Computed values

orthorhombic MoNi3Ti4 (space group Cmcm, orthorhombic)
functional: DFT-r2SCAN
density ρ: 6.89 g cm⁻³
E_compound − E_competing phases: 36 meV per atom
cohesion energy: 5.09 eV per atom
DOS at E_F: 0.79 per eV per atom